DFT results

compound	symmetry	system	method	surface formation energy [J m⁻²]
strontium orthosilicate(010) surface	Fddd	10.2 Å film	HSE06	1.09